1. bare Pt(111), surface Pt atom (bonded to 9 Pt, and to C of the adsorbate; 0.2 Å above the adsorbate-free surface's top heavy atom) beside intact adsorbed pyridine, coverage 0.94 per nm²: r2SCAN+rVV10 shortest bond length Pt-Pt 2.79 Å, longest bond length Pt-Pt 2.89 Å, bond length Pt-C (to the adsorbate) 2.15 Å